Calculated properties

PBEsol run on (010)-oriented BaAuSbSe3 surface in No. 11, 6.1 Å thin film finished: ionization energy = 4.5 eV
PBEsol run on BaAu2SnSe2S2 in C2 finished: enthalpy of formation = -0.7 eV/atom
TM run on Ti2MoCo2IrSi3 in No. 6 (remark: doubtful: it includes the strain energy of another functional's geometry) finished: E_mix (ref. Ti2MoCo3Si3 and Ti2MoIr3Si3, both Amm2) = -0.633 meV atom⁻¹
MS-B86bl run on Ni6In2N in No. 123, Va_Ni^× defect (13-fold site), 36-site supercell finished: DOS within ~0.4 eV of E_F = 0.744 states/eV per atom